[transition-state theory on HSE06-D3(BJ)//r2SCAN+rVV10] α-cristobalite SiO2(101) with 4.9 single silanols per nm², reaction OH* + EtOH → OEt* + H2O (surface group's replacement), 1.63 nm² cell (remark: not checked against measurements): log10 of the rate constant of crossing the barrier in s⁻¹ (from the adsorbed state, 300 °C) = -0.5, log10 of the rate constant of crossing the barrier in s⁻¹ (from the adsorbed state, 400 °C) = 1.4